tetragonal (P42/nmc) ZrO2 with Al on 6.25% of the cation sites and Ta on 6.25% of the cation sites (clamped to the polar phase's (001) plane at 0% biaxial strain, in its own lowest orientation, one quasi-random Zr28Al2Ta2O64 cell) was studied in r²SCAN+rVV10 (remark: the tetragonal cell is distorted, and is tetragonal only on average), where its effective coordination number of O equals 3.0 and its mean bond length of O equals 2.094 Å.